DFT results

Task: estimate the vdW-DF2 result for N₂O on unpassivated, bare Ru(0001) (coverage 0.99 per nm², intact) (remark: at best metastable, as a reacted form is lower in r2SCAN+rVV10).
Answer: shortest bond from adsorbate N to surface Ru 2.05 Å

Q: What does rev-vdW-DF2 give for the surface reaction CH₃NH_ads → CH₃N_ads + H_ads on TiN(100), N/Ti termination (remark: not checked against measurements)?
A: The reaction energy (each species adsorbed separately) is 1.03 eV.